Task: estimate the MACE-MPA-0 (machine-learned potential) result for rhombohedral CdGeO3 (R-3c, rhombohedral).
Answer: formation energy -1.5 eV/atom

Task: estimate the GGA-PBEsol result for monoclinic AlGa5As6 (Cm, monoclinic).
Answer: formation energy -0.3 eV/atom

Task: estimate the BLYP result for Mg6SSe5 (R3) (remark: doubtful: it includes the strain energy of another functional's geometry).
Answer: formation energy -1.5 eV/atom

Task: estimate the PET-OMat-S (machine-learned potential) result for orthorhombic PtTiSi (Pnma, orthorhombic).
Answer: formation energy -1.0 eV/atom

Task: estimate the GGA-PBEsol result for rhombohedral SnTiSi8C10 (R3m, rhombohedral).
Answer: formation energy -0.1 eV/atom

Q: What does DFT-LDA give for tetragonal AlIn2As3 (I-4m2, tetragonal) (remark: doubtful: it includes the strain energy of another functional's geometry)?
A: The formation energy is -0.3 eV/atom.

Q: What does MACE-MPA-0+D3(BJ) (machine-learned potential) give for monoclinic AlGaIn2S6 (Cm, monoclinic)?
A: The formation energy is -0.8 eV/atom.

Task: estimate the r²SCAN result for hexagonal AlTa8TiC6 (P-6m2, hexagonal) (remark: doubtful).
Answer: formation energy -0.7 eV/atom

Q: What does GGA-PBEsol give for a sheet of SnZrBi2Br2?
A: The formation energy is -0.5 eV/atom.

Task: estimate the RPBE result for orthorhombic Ni3CoTi2Si6 (Amm2, orthorhombic) (remark: doubtful: it includes the strain energy of another functional's geometry).
Answer: formation energy -0.4 eV/atom

Q: What does SCAN give for Pb3SnSeTe3 (P4/mmm)?
A: The formation energy is -0.4 eV/atom.

Q: What does GGA-PBE give for trigonal PbCdSeTe (P3m1, trigonal)?
A: The formation energy is -0.4 eV/atom.

Task: estimate the GGA-PBEsol result for monoclinic AlGaInAs3 (Cm, monoclinic).
Answer: formation energy -0.3 eV/atom

Q: What does GGA-PBE give for Pb2ZrHfO6 (P4mm)?
A: The formation energy is -2.5 eV/atom.

Task: estimate the SevenNet-0 (machine-learned potential) result for rhombohedral AlGa2LuO6 (R3, rhombohedral).
Answer: formation energy -2.6 eV/atom

Q: What does GGA-PBEsol give for Li2FeCoO4 (R-3m) (remark: doubtful: the cells may be in different spin or electronic states, so their differences needn't come from the stated change)?
A: The formation energy is -1.6 eV/atom.

Q: What does GGA-PBEsol give for monoclinic Al4ScInN6 (Cm, monoclinic)?
A: The formation energy is -1.2 eV/atom.

Task: estimate the MACE-MPA-0 (machine-learned potential) result for orthorhombic AlAuH4 (Cmmm, orthorhombic) (remark: doubtful: it includes the strain energy of another functional's geometry).
Answer: formation energy 0.2 eV/atom

Task: estimate the DFT-LDA result for monoclinic CdPbSe2 (Cm, monoclinic) (remark: doubtful: it includes the strain energy of another functional's geometry).
Answer: formation energy -0.3 eV/atom

Q: What does DFT-LDA give for TaRuC2 (P4/mmm) (remark: doubtful: it includes the strain energy of another functional's geometry)?
A: The formation energy is 0.2 eV/atom.

Q: What does GGA-PBE give for tetragonal LaNaSbI (P4/mmm, tetragonal)?
A: The formation energy is -1.2 eV/atom.

Task: estimate the r²SCAN result for orthorhombic Hf2GeSiTe8 (Pmmm, orthorhombic).
Answer: formation energy -0.3 eV/atom

Q: What does GGA-PBEsol give for orthorhombic PtMg3Se2Te2 (Pmmm, orthorhombic)?
A: The formation energy is -0.6 eV/atom.

Q: What does optB88-vdW give for rhombohedral SnSi11 (R3, rhombohedral) (remark: doubtful: it includes the strain energy of another functional's geometry)?
A: The formation energy is 0.1 eV/atom.

Q: What does GGA-PBEsol give for Cd3B2Ge3C2 (P-6m2)?
A: The formation energy is 0.9 eV/atom.

Q: What does r2SCAN+rVV10 give for La2Ag2Hf3O10 (I4/mmm) (remark: doubtful: it includes the strain energy of another functional's geometry)?
A: The formation energy is -3.2 eV/atom.

Q: What does PET-MAD-S 1.6 (machine-learned potential) give for tetragonal In4Sb2AsP (P-42m, tetragonal)?
A: The formation energy is -0.3 eV/atom.

Task: estimate the AM05 result for rhombohedral Ag3PS3 (R3c, rhombohedral) (remark: doubtful: it includes the strain energy of another functional's geometry).
Answer: formation energy 0.0 eV/atom

Q: What does PET-OMat-S (machine-learned potential) give for KLiBr3 (R-3c)?
A: The formation energy is -1.3 eV/atom.

Task: estimate the TPSS result for orthorhombic TiHfSn2O6 (Pmm2, orthorhombic) (remark: doubtful: it includes the strain energy of another functional's geometry).
Answer: formation energy -2.4 eV/atom

Q: What does DFT-LDA give for monoclinic Hg2Pb2SeTe3 (Cm, monoclinic) (remark: doubtful: it includes the strain energy of another functional's geometry)?
A: The formation energy is -0.2 eV/atom.

Q: What does PET-OMat-S (machine-learned potential) give for tetragonal Ga5CoY (P4/mmm, tetragonal)?
A: The formation energy is -0.5 eV/atom.